DFT results

According to optB88-vdW, the (110) face of inverse Heusler Fe$_2$CoAl (4.0 Å thick film) has a net magnetic moment μ of 1.42 μB/atom.